DFT results

* gaseous Cu(OMe), name: methoxocopper: ωB97X-D3(BJ) vibrational zero-point energy 1.107 eV, lowest harmonic vibrational frequency 122 1/cm, harmonic wavenumber of the highest-frequency mode 3032 1/cm
* gaseous CoF(CO), name: carbonylfluorocobalt: ωB97X-D3(BJ) vibrational zero-point energy 0.268 eV, lowest harmonic vibrational frequency 91 1/cm, harmonic wavenumber of the highest-frequency mode 2185 1/cm
* gaseous TeH(OSiMe3)⁺, doublet, cation of: hydrido(trimethylsiloxo)tellurium: ωB97X-D3(BJ) vibrational zero-point energy 3.338 eV
* gaseous MoO2ClI⁻, doublet, anion of: chloroiododioxomolybdenum: ωB97X-D3(BJ) vibrational zero-point energy 0.217 eV, lowest harmonic vibrational frequency 88 1/cm, harmonic wavenumber of the highest-frequency mode 1028 1/cm
* gaseous B(SH)2⁻, singlet, anion of: bis(sulfanyl)boron: ωB97X-D3(BJ) vibrational zero-point energy 0.564 eV, lowest harmonic vibrational frequency 279 1/cm, harmonic wavenumber of the highest-frequency mode 2368 1/cm
* gaseous ZrF(NMe2)2⁻, singlet, anion of: bis(dimethylamido)fluorozirconium: ωB97X-D3(BJ) vibrational zero-point energy 4.445 eV
* gaseous B(SH)3, name: tris(sulfanyl)borane: ωB97X-D3(BJ) vibrational zero-point energy 0.936 eV, lowest harmonic vibrational frequency 214 1/cm, harmonic wavenumber of the highest-frequency mode 2751 1/cm
* gaseous FeH⁺, quintet, cation of: iron monohydride: ωB97X-D3(BJ) vibrational zero-point energy 0.117 eV, harmonic wave number ν̃_harm 1893 1/cm
* gaseous VOF2⁻, triplet, anion of: difluorooxovanadium: ωB97X-D3(BJ) vibrational zero-point energy 0.167 eV
* gaseous In(NMe3)⁺, singlet, cation of: (trimethylamine)indium: ωB97X-D3(BJ) vibrational zero-point energy 3.340 eV
* gaseous BeBr2⁺, doublet, cation of: beryllium dibromide: ωB97X-D3(BJ) vibrational zero-point energy 0.071 eV
* gaseous Pt(CO)3(PH3)⁻, doublet, in loosely held pieces, anion of: tricarbonyl(phosphine)platinum: ωB97X-D3(BJ) vibrational zero-point energy 1.300 eV
* gaseous Hf(OtBu)3⁺, singlet, cation of: tris(tert-butoxo)hafnium: ωB97X-D3(BJ) vibrational zero-point energy 10.328 eV
* gaseous Rh(acac)(cod)⁺, doublet, cation of: (acetylacetonato)(1,5-cyclooctadiene)rhodium: ωB97X-D3(BJ) vibrational zero-point energy 8.170 eV
* gaseous SiFCl2⁻, singlet, anion of: dichlorofluorosilyl radical: ωB97X-D3(BJ) vibrational zero-point energy 0.135 eV
* gaseous Lu(OH)2, name: dihydroxolutetium: ωB97X-D3(BJ) vibrational zero-point energy 0.672 eV, lowest harmonic vibrational frequency 116 1/cm, harmonic wavenumber of the highest-frequency mode 4013 1/cm
* gaseous HfF3Cl⁻, doublet, anion of: chlorotrifluorohafnium: ωB97X-D3(BJ) vibrational zero-point energy 0.159 eV, lowest harmonic vibrational frequency 57 1/cm, harmonic wavenumber of the highest-frequency mode 569 1/cm
* gaseous GaMe(OSiH3)⁻, singlet, anion of: methyl(siloxo)gallium: ωB97X-D3(BJ) vibrational zero-point energy 1.703 eV
* gaseous GaO2, name: gallium dioxide: ωB97X-D3(BJ) vibrational zero-point energy 0.125 eV
* gaseous Si(O)Me2⁺, doublet, cation of: dimethyloxosilicon: ωB97X-D3(BJ) vibrational zero-point energy 2.065 eV
* gaseous SiMe3Br⁺, doublet, cation of: bromotrimethylsilane: ωB97X-D3(BJ) vibrational zero-point energy 2.996 eV
* gaseous ZrCp2Cl2⁺, doublet, cation of: dichlorobis(cyclopentadienyl)zirconium: ωB97X-D3(BJ) vibrational zero-point energy 4.687 eV
* gaseous Zr(NH2)3(NMe2), name: triamido(dimethylamido)zirconium: ωB97X-D3(BJ) vibrational zero-point energy 4.215 eV
* gaseous SbHCl, name: chlorohydridoantimony: ωB97X-D3(BJ) vibrational zero-point energy 0.188 eV